First-principles data

6H-MnCsF3 | r2SCAN+U | average QTAIM charge of Cs 0.91 e | average QTAIM charge of Mn 1.64 e | average QTAIM charge of F -0.85 e
InPt4Y2Ge3 [P-4m2] | DFT-r2SCAN | average QTAIM charge of Y 1.84 e | average QTAIM charge of Pt -1.21 e | average QTAIM charge of In 0.62 e | average QTAIM charge of Ge 0.18 e
Au2RuY8 [C2/m] | DFT-r2SCAN | average QTAIM charge of Y 1.22 e | average QTAIM charge of Ru -3.66 e | average QTAIM charge of Au -3.05 e
La2TeO5 [P2_1/c] | DFT-r2SCAN | average QTAIM charge of La 2.17 e | average QTAIM charge of Te 2.29 e | average QTAIM charge of O -1.32 e